First-principles data

TaNbP2 [No. 187] by DFT-PBEsol → softest optical mode frequency at q = 0 (negative if unstable) 189.0 1/cm
Sr2SbNbTe6 [No. 164] by PET-OMat-S (machine-learned potential) → softest optical mode frequency at q = 0 (negative if unstable) -102.8 1/cm
ScTiO3 [No. 160] by MACE-MPA-0 (machine-learned potential) → softest optical mode frequency at q = 0 (negative if unstable) -89.29 1/cm
Zn3SSe2 [No. 119], -1% [001] uniaxial strain by Stillinger-Weber (force field) → softest optical mode frequency at q = 0 (negative if unstable) 93.81 1/cm
Sb2STe2 [No. 160], -0.5% (0001) biaxial strain by PBE+D3(BJ) → softest optical mode frequency at q = 0 (negative if unstable) 52.39 1/cm
In4GaScN6 [No. 8] by GFN1-xTB (tight binding) → softest optical mode frequency at q = 0 (negative if unstable) 63.88 1/cm
AuAlSSe [No. 9] by PET-MAD-S 1.6+D3(BJ) (machine-learned potential) → softest optical mode frequency at q = 0 (negative if unstable) 55.95 1/cm
VO2 (vanadium dioxide) [No. 136], same cell size and shape as SnO2 by SevenNet-0 (machine-learned potential) → softest optical mode frequency at q = 0 (negative if unstable) -337.2 1/cm